Crystal & Space group & Functional & ΔE$_{f}$ [eV/atom] \\
\hline
B$_{2}$BaF$_{8}$ & C2/m & r2SCAN+rVV10 & -3.54 \\
Ba$_{2}$Mg & I4/mmm & vdW-DF3-opt2 & -0.06 \\
P$_{2}$Se$_{6}$Sr$_{2}$ & P2$_{1}$/c & r2SCAN+rVV10 & -1.14 \\
AsO$_{5}$Sb & P2$_{1}$2$_{1}$2$_{1}$ & HSE06 & -1.28 \\
C$_{2}$CdO$_{6}$Rb$_{2}$ & R$\bar{3}$m & r2SCAN & -1.70 \\
MoScSi & P$\bar{6}$2m & PBEsol & -0.54 \\
ordered Zr$_{0.75}$Ti$_{0.25}$O$_{2}$ & P$\bar{4}$3m & r2SCAN & -3.62 \\
AlCsO$_{4}$Ti & Imm2 & r2SCAN & -3.06 \\
CeInNi & P$\bar{6}$2m & PBEsol & -0.44 \\
Sr2PO3N & Pnma & r2SCAN+rVV10 & -2.71 \\
Co$_{2}$HfSi$_{2}$ & I4/mmm & r2SCAN & -0.69 \\
Sc$_{5}$Si$_{2}$Te & I4/mcm & r2SCAN+rVV10 & -0.86 \\
HfN$_{4}$Zr$_{2}$ & Cmcm & HSE06 & -1.65 \\
Ir$_{2}$Sm$_{5}$Tl & I4/mcm & r2SCAN & -0.68 \\
ordered Bi$_{2}$Te$_{1.5}$Se$_{1.5}$ & R3m & r2SCAN+D4 & -0.37 \\
FeSn$_{3}$ & Cmce & r2SCAN & 0.16 \\